Computed values

r²SCAN+rVV10 predicts that Hf on Cd's site in zinc-blende CdTe in F-43m has a Bader charge of the Hf atom in charge state +2 of 1.83 e.